First-principles data

DFT (r2SCAN) gives the (10-11) surface of Sc6WO12 (R-3) (ending in 2 O over Sc, from the bulk band edges) a VBM depth below vacuum of 7.2 eV.
r²SCAN with HSE06 band edges predicts that sodium-site calcium in sodium palladium oxide Na2PdO2 (Immm, no. 71) (remark: further charges may be stable) has a ZPL energy for hole capture by the 0 charge state of 1.93 eV, a Franck–Condon shift for hole capture at charge 0 of 0.85 eV, an average phonon energy ⟨ħω⟩ for hole trapping at a defect of charge 0 of 54 meV, a lower bound on the HR factor for hole capture at charge 0 of 15.7, a classical hole capture barrier (q = 0) of 0.34 eV and an emission peak energy for radiative hole capture in charge state 0 of 1.08 eV.